formula  case  method  remark  mean F-Rh ICOHP (added F bonded to 3 Rh, in an fcc hollow) [eV]  mean F-Rh bond order ICOBI (added F bonded to 3 Rh, in an fcc hollow)
clean Rh(111) surface after uptake of 4.0 F atoms/nm²  0.75 nm^2 surface supercell  r2SCAN+rVV10  from a provisional projection; r2SCAN+rVV10's magnetism here may be an artefact  -1.34  0.16